Ca<sub>2</sub>CeP<sub>4</sub>Zr (space group P2/m) by r2SCAN + SOC → r2SCAN-calculated gap including spin-orbit effects 0.27 eV